Calculations on the gas-phase dissociative ionization e⁻ + MoCp(OMe) → Mo(OMe)⁺ + Cp + 2 e⁻ with B2GP-PLYP-D3(BJ)//ωB97X-D3(BJ) (remark: not checked against measurements) yield a thermochemical threshold energy at 0 K of 11.51 eV.
With RPBE, we obtain for an unsaturated bond on a Ga atom bonded to three N atoms, close to the interface of Si₃N₄ on the polar faces of GaN (0.6 Å into the GaN from interface 1, the Ga face, (0001), of GaN against Si3N4, total charge 0, reaction: Ga-H → bare Ga + H on a nearby anion) (remark: one path at one site in one model; not checked against measurements) a reaction energy (final less initial state) of 1.04 eV.
Calculations on dissociative electron ionisation of an isolated CH₂F₂ molecule into CHF₂⁺, atomic hydrogen and 2 outgoing electrons with B2GP-PLYP-D3(BJ)//ωB97X-D3(BJ) (remark: this method's mean absolute error is over its lab check's limit) yield a thermochemical threshold energy at 0 K of 12.92 eV.
With PBEsol (partly with r²SCAN force constants) + T-matrix and Boltzmann transport, we obtain for B-site Sn in cubic BAs [F-43m] (charge +1, no free-carrier scattering, 1e20 defects/cm³) (remark: the same calculation in r2SCAN missed its lab check on dopants that give free carriers; from a small supercell, whose images affect the defect strongly) a lattice thermal conductivity at 200 K of 180 W/(m K), a lattice thermal conductivity at 400 K of 122 W/(m K) and a lattice thermal conductivity at 600 K of 97.5 W/(m K).